First-principles data

Calculations on the gas-phase protolysis Ru(C2H5)Cp(CO)2 + HBr → RuCpBr(CO)2 + C2H6 with PW6B95-D3(BJ)//ωB97X-D3(BJ) (remark: the same calculation in ωB97M-V missed its lab check on activation energies) yield a transition-state enthalpy at 298 K (relative to the separated reactants, singlet path, step 1 of 2) of 63.2 kJ/mol.
Calculations on the gas-phase ligand exchange Rh(hfac)(CO)2 + BH3 → RhH(CO)2 + BH2OC(CF3)(CHC(CF3)(O)) (hfac: hexafluoroacetylacetonate) with ωB97M-V//ωB97X-D3(BJ) (remark: not checked against measurements; one step's saddle wasn't found in DFT) yield a transition-state enthalpy at 298 K (relative to the separated reactants, singlet path, step 2 of 2) of -31.1 kJ/mol.
Calculations on the gas-phase ligand exchange Sc(acac)3 + BH3 → ScH(acac)2 + BH2OC(CH3)(CHC(CH3)(O)) (acac: acetylacetonate) with PBE0-D3(BJ)//ωB97X-D3(BJ) (remark: not checked against measurements) yield a transition-state enthalpy at 298 K (relative to the separated reactants, singlet path, step 2 of 2) of 88.0 kJ/mol.
Calculations on the homogeneous gas reaction NiCl<sub>2</sub> + SiF<sub>2</sub> → Ni(SiClF<sub>2</sub>)Cl (bond insertion) with PW6B95-D3(BJ)//ωB97X-D3(BJ) (remark: the same calculation in ωB97M-V missed its lab check on activation energies) yield a transition-state enthalpy at 298 K (relative to the separated reactants, triplet path, step 2 of 2) of -97.6 kJ/mol.
Calculations on the gas-phase ligand exchange MoO2(acac)2 + SiH3N(CH3)2 → MoO2(N(CH3)2)(acac) + SiH3OC(CH3)(CHC(CH3)(O)) (acac: acetylacetonate) with r2SCAN-D4//ωB97X-D3(BJ) (remark: not checked against measurements) yield a transition-state enthalpy at 298 K (relative to the separated reactants, singlet path, step 2 of 2) of 26.2 kJ/mol.
With PW6B95-D3(BJ)//ωB97X-D3(BJ), we obtain for gas-phase ligand exchange between In(CH<sub>3</sub>)<sub>3</sub> and TiCl<sub>4</sub> to form In(CH<sub>3</sub>)<sub>2</sub>Cl and Ti(CH<sub>3</sub>)Cl<sub>3</sub> (remark: not checked against measurements; part of the path wasn't followed, so the barrier may be higher) a transition-state enthalpy at 298 K (relative to the separated reactants, singlet path) of -4.0 kJ/mol.
Calculations on the gas-phase oxidative-addition pathway from RuCl2(CO)2 + HI to RuHCl2I(CO)2 with PW6B95-D3(BJ)//ωB97X-D3(BJ) (remark: the same calculation in ωB97M-V missed its lab check on activation energies; one step's saddle wasn't found in DFT) yield a transition-state enthalpy at 298 K (relative to the separated reactants, singlet path, step 1 of 2) of 55.9 kJ/mol.
With ωB97M-V//ωB97X-D3(BJ), we obtain for Ir(CH<sub>3</sub>O)F<sub>5</sub> + CH<sub>3</sub>OH → Ir(CH<sub>3</sub>O)<sub>2</sub>F<sub>4</sub> + HF (gas-phase protonolysis) (remark: this method missed its lab check on activation energies; one step's saddle wasn't found in DFT; strong spin-orbit coupling is left out) a transition-state enthalpy at 298 K (relative to the separated reactants, quartet path, step 2 of 2) of 52.1 kJ/mol.
Calculations on the homogeneous gas reaction MoO<sub>2</sub>Cl<sub>2</sub> + GeH<sub>2</sub> → MoO<sub>2</sub>(GeH<sub>2</sub>Cl)Cl (bond insertion) with PW6B95-D3(BJ)//ωB97X-D3(BJ) (remark: the same calculation in ωB97M-V missed its lab check on activation energies) yield a transition-state enthalpy at 298 K (relative to the separated reactants, singlet path, step 2 of 2) of -130.4 kJ/mol.
Calculations on gas-phase ligand exchange between Rh(CH<sub>2</sub>CHCH<sub>2</sub>)(CO)<sub>2</sub> and SiCl(CH<sub>3</sub>)<sub>3</sub> to form RhCl(CO)<sub>2</sub> and Si(CH<sub>2</sub>CHCH<sub>2</sub>)(CH<sub>3</sub>)<sub>3</sub> with ωB97M-V//ωB97X-D3(BJ) (remark: not checked against measurements) yield a transition-state enthalpy at 298 K (relative to the separated reactants, singlet path, step 1 of 2) of 108.1 kJ/mol.
With r2SCAN-D4//ωB97X-D3(BJ), we obtain for gas-phase ligand exchange between MoI<sub>4</sub> and BCl<sub>3</sub> to form MoClI<sub>3</sub> and BCl<sub>2</sub>I (remark: not checked against measurements) a transition-state enthalpy at 298 K (relative to the separated reactants, triplet path, step 1 of 2) of 22.7 kJ/mol.
With PW6B95-D3(BJ)//ωB97X-D3(BJ), we obtain for the gas-phase reaction Hf(CH3O)(MeCp)2(CH3) + HOSiH2OSiH2OH → Hf(OSiH2OSiH2OH)(CH3O)(MeCp)(CH3) + MeCpH (path: direct proton transfer from the second OH; second reactant: a molecular model of a pair of neighbouring silanols; surface modeled: silica; MeCpH: 1-methylcyclopentadiene) (remark: not checked against measurements; part of the path wasn't followed, so the barrier may be higher) a transition-state enthalpy at 298 K (relative to the separated reactants, singlet path, step 2 of 2) of 21.9 kJ/mol.
With r2SCAN-D4//ωB97X-D3(BJ), we obtain for the gas-phase ligand exchange Rh(MeCp)(chd) + Al(CH3)3 → Rh(CH3)(chd) + Al(MeCp)(CH3)2 (chd: 1,3-cyclohexadiene) (remark: not checked against measurements) a transition-state enthalpy at 298 K (relative to the separated reactants, singlet path, step 1 of 2) of 50.2 kJ/mol.
With ωB97M-V//ωB97X-D3(BJ), we obtain for the gas-phase ligand exchange TiCpCl3 + Al(CH3)3 → Ti(CH3)Cl3 + Al(CH3)2Cp (remark: not checked against measurements; a lower saddle may exist) a transition-state enthalpy at 298 K (relative to the separated reactants, singlet path, step 2 of 2) of 110.0 kJ/mol.
Calculations on the gas-phase ligand exchange NbCp(CO)4 + AlCl3 → NbCl(CO)4 + AlCpCl2 with ωB97M-V//ωB97X-D3(BJ) (remark: not checked against measurements; one step's saddle wasn't found in DFT) yield a transition-state enthalpy at 298 K (relative to the separated reactants, singlet path, step 1 of 2) of 50.8 kJ/mol.
With PW6B95-D3(BJ)//ωB97X-D3(BJ), we obtain for gas-phase ligand exchange between ReF<sub>6</sub> and Al(CH<sub>3</sub>)<sub>2</sub>Cl to form ReClF<sub>5</sub> and Al(CH<sub>3</sub>)<sub>2</sub>F (remark: not checked against measurements; strong spin-orbit coupling is left out) a transition-state enthalpy at 298 K (relative to the separated reactants, doublet path, step 2 of 2) of -19.3 kJ/mol.
Calculations on the gas-phase protolysis Ti(CH3)2Cp2 + HI → Ti(CH3)2CpI + CpH with PW6B95-D3(BJ)//ωB97X-D3(BJ) (remark: the same calculation in ωB97M-V missed its lab check on activation energies) yield a transition-state enthalpy at 298 K (relative to the separated reactants, singlet path, step 2 of 2) of 106.2 kJ/mol.
Calculations on the gas-phase ligand exchange MoO2(acac)2 + AlCl3 → MoO2(acac)Cl + Al(acac)Cl2 (acac: acetylacetonate) with PW6B95-D3(BJ)//ωB97X-D3(BJ) (remark: not checked against measurements; part of the path wasn't followed, so the barrier may be higher) yield a transition-state enthalpy at 298 K (relative to the separated reactants, singlet path) of -99.3 kJ/mol.
With r2SCAN-D4//ωB97X-D3(BJ), we obtain for the gas-phase oxidative addition Rh(EtCp)(CO) + CH4 → RhH(EtCp)(CH3)(CO) (remark: the same calculation in ωB97M-V missed its lab check on activation energies) a transition-state enthalpy at 298 K (relative to the separated reactants, singlet path, step 2 of 2) of -39.1 kJ/mol.
With PW6B95-D3(BJ)//ωB97X-D3(BJ), we obtain for the gas-phase ligand metathesis V(N(CH<sub>3</sub>)<sub>2</sub>)4 + AlH<sub>3</sub> → VH(N(CH<sub>3</sub>)<sub>2</sub>)3 + AlH<sub>2</sub>(N(CH<sub>3</sub>)<sub>2</sub>) (remark: not checked against measurements) a transition-state enthalpy at 298 K (relative to the separated reactants, doublet path, step 1 of 2) of -21.2 kJ/mol.
Calculations on the gas-phase ligand exchange Co(EtCp)2 + AlH3 → CoH(EtCp) + AlH2(EtCp) with PBE0-D3(BJ)//ωB97X-D3(BJ) (remark: not checked against measurements) yield a transition-state enthalpy at 298 K (relative to the separated reactants, doublet path, step 1 of 2) of 15.2 kJ/mol.
With ωB97M-V//ωB97X-D3(BJ), we obtain for the gas-phase silylation Ni(dmap)2 + Si2H6 → Ni(SiH3)(dmap) + SiH3OCH(CH2N(CH3)2)(CH3) (dmap: 1-dimethylamino-2-propoxide) (remark: not checked against measurements; the saddle lies below the separated products; part of the path wasn't followed, so the barrier may be higher) a transition-state enthalpy at 298 K (relative to the separated reactants, triplet path) of 17.8 kJ/mol.
Calculations on the gas-phase ligand exchange PtH(MeCp)(CH3)2 + AlH3 → PtH2(MeCp)(CH3) + AlH2(CH3) with PW6B95-D3(BJ)//ωB97X-D3(BJ) (remark: not checked against measurements) yield a transition-state enthalpy at 298 K (relative to the separated reactants, singlet path, step 1 of 2) of 16.9 kJ/mol.
With r2SCAN-D4//ωB97X-D3(BJ), we obtain for the gas-phase silylation Ir(hfac)(CO)2 + Si2H6 → Ir(SiH3)(CO)2 + SiH3OC(CF3)(CHC(CF3)(O)) (hfac: hexafluoroacetylacetonate) (remark: not checked against measurements) a transition-state enthalpy at 298 K (relative to the separated reactants, singlet path, step 2 of 2) of 60.2 kJ/mol.
Calculations on the gas-phase protolysis Pt(OH)F5 + H2O → Pt(OH)2F4 + HF with PW6B95-D3(BJ)//ωB97X-D3(BJ) (remark: the same calculation in ωB97M-V missed its lab check on activation energies; strong spin-orbit coupling is left out) yield a transition-state enthalpy at 298 K (relative to the separated reactants, triplet path, step 1 of 2) of 33.6 kJ/mol.
Calculations on the gas-phase ligand exchange Ni(Me-amd)2 + BH3 → NiH(Me-amd) + BH2N(C(CH3)(NCH3))(CH3) (Me-amd: N,N'-dimethylacetamidinate) with PW6B95-D3(BJ)//ωB97X-D3(BJ) (remark: not checked against measurements; spin-contaminated) yield a transition-state enthalpy at 298 K (relative to the separated reactants, singlet path, step 1 of 2) of -128.1 kJ/mol.
With ωB97M-V//ωB97X-D3(BJ), we obtain for the gas-phase oxidative-addition pathway from RhCl3 + GeH4 to RhH(GeH3)Cl3 (remark: this method missed its lab check on activation energies; a ground state's spin is unsure; part of the path wasn't followed, so the barrier may be higher) a transition-state enthalpy at 298 K (relative to the separated reactants, singlet path) of -35.7 kJ/mol.